With HLE17, we obtain for a two-dimensional crystal of MoNbS8W2 (space group Pm) (1-layer slab) a WF of 7.28 eV.